Simulation summary

BiLa₆O₁₂ (space group No. 148) by DFT-r2SCAN → shear strain at maximum shear stress 20 %, peak shear stress of the perfect crystal on (001) along the a axis 8.8 GPa
BCo₂ (space group No. 140) by DFT-r2SCAN → shear strain at maximum shear stress 35 %, peak shear stress of the perfect crystal on (001) along the a axis 28.5 GPa